Compound & Symmetry & Functional & Density ρ [g/cc] & E_hull (compound itself excluded from the hull) [meV atom⁻¹] & Cohesive energy (E_coh) [eV atom⁻¹] & Density of states at the Fermi level [per eV per atom] \\
\hline
MnCo₃Ga₄ & P4/mmm, #123 & r2SCAN & 8.70 & 39 & 3.78 & 0.36 \\